{"compound": "ordered Hf1.5Zr0.5BiP", "space_group": "P3m1", "system": "substitutional Sb on the Bi site (next to 6 Hf), x_Sb = 25%", "method": "DFT-PBEsol", "density of electronic states g(E) within roughly 0.4 eV on either side of the Fermi level [states/eV per atom]": 0.325}
{"compound": "La2CuNiRu2Ge4", "space_group": "C222", "method": "BEEF-vdW", "density of electronic states g(E) within roughly 0.4 eV on either side of the Fermi level [states/eV per atom]": 0.763, "formation energy referenced to the I-4m2 phases of LaNiRuGe2 and LaCuRuGe2 [meV per atom]": 0.864}
{"compound": "GaB3N2P2", "space_group": "Cm", "method": "r2SCAN+SOC", "density of electronic states g(E) within roughly 0.4 eV on either side of the Fermi level [states/eV per atom]": 0.104}
{"compound": "NiAs-type AlP", "space_group": "P63/mmc", "system": "Te substituting for P, 1 in 18", "method": "DFT-PBEsol", "density of electronic states g(E) within roughly 0.4 eV on either side of the Fermi level [states/eV per atom]": 0.111}
{"compound": "MoIr3O8", "space_group": "R-3", "system": "neutral vacant O site (next to 2 Ir and 1 Mo), cell size N_atoms = 24", "method": "revTPSS", "density of electronic states g(E) within roughly 0.4 eV on either side of the Fermi level [states/eV per atom]": 0.395}
{"compound": "YNiZn4", "space_group": "P-6m2", "system": "Ga substituting for Zn (8-fold site), 12.5% Ga", "method": "BEEF-vdW", "density of electronic states g(E) within roughly 0.4 eV on either side of the Fermi level [states/eV per atom]": 0.490}
{"compound": "CrMn2Al", "space_group": "P4/mmm", "method": "BEEF-vdW", "remark": "doubtful", "density of electronic states g(E) within roughly 0.4 eV on either side of the Fermi level [states/eV per atom]": 1.131, "spin polarisation near the Fermi level [%]": -30.12, "max. atomic spin moment ms [μ_B]": 2.961}
{"compound": "La6Au3Cd2Cu10Sn9", "space_group": "P2", "system": "widely separated impurity pair", "method": "MS-B86bl", "density of electronic states g(E) within roughly 0.4 eV on either side of the Fermi level [states/eV per atom]": 0.439}
{"compound": "Fe2CuGa3", "space_group": "P4/mmm", "method": "DFT-r2SCAN", "density of electronic states g(E) within roughly 0.4 eV on either side of the Fermi level [states/eV per atom]": 0.625, "spin polarisation near the Fermi level [%]": -55.92, "max. atomic spin moment ms [μ_B]": 2.114}
{"compound": "TaV2Ru", "space_group": "F-43m", "system": "neutral vacant Ta site, cell size N_atoms = 32", "method": "OFR2", "density of electronic states g(E) within roughly 0.4 eV on either side of the Fermi level [states/eV per atom]": 0.915}
{"compound": "Ba3Sc2O7", "space_group": "I4/mmm", "method": "DFT-r2SCAN", "density of electronic states g(E) within roughly 0.4 eV on either side of the Fermi level [states/eV per atom]": 0.949}
{"compound": "Fe8Zn", "space_group": "I4/mmm", "system": "neutral B interstitial, 27-atom cell", "method": "BEEF-vdW", "density of electronic states g(E) within roughly 0.4 eV on either side of the Fermi level [states/eV per atom]": 0.849, "spin polarisation near the Fermi level [%]": -4.34, "max. atomic spin moment ms [μ_B]": 2.359}
{"compound": "TiRuNiAl", "space_group": "F-43m", "system": "neutral Ni vacancy, 32-atom cell", "method": "DFT-r2SCAN", "density of electronic states g(E) within roughly 0.4 eV on either side of the Fermi level [states/eV per atom]": 0.533}
{"compound": "VMoIr10", "space_group": "Imm2", "method": "rSCAN", "density of electronic states g(E) within roughly 0.4 eV on either side of the Fermi level [states/eV per atom]": 0.826}
{"compound": "Mg2ZrPt9", "space_group": "P4/mmm", "system": "neutral vacant Mg site, cell size N_atoms = 24", "method": "DFT-r2SCAN", "density of electronic states g(E) within roughly 0.4 eV on either side of the Fermi level [states/eV per atom]": 0.751}
{"compound": "Ta2NbSi3C6", "space_group": "P3m1", "method": "rev-vdW-DF2", "density of electronic states g(E) within roughly 0.4 eV on either side of the Fermi level [states/eV per atom]": 0.215}